Simulation summary

* a-InGaZnO4 (cooling rate 270 K/ps), In atom (with a share of the trapped electrons; neighbours O at 2.11, 2.14 and 2.37 Å; nearest metal In at 3.08 Å; 1.81 Å from the defect) at an O vacancy (charge 0; the missing O was bonded to 2 In and 1 Ga; nearest metals In at 1.7 Å, In at 1.8 Å, Ga at 2.4 Å, Ga at 3.5 Å and In at 3.7 Å): r2SCAN ΔSCF (remark: not checked against measurements; a learned potential made the glass; includes a lasting rearrangement of the glass) indium 3d core-level binding energy minus its mean value in the film without defects -0.11 eV